Be<sub>15</sub>Se<sub>17</sub> (Cmm2) was studied in r2SCAN+rVV10, where its formation energy equals -0.84 eV/atom.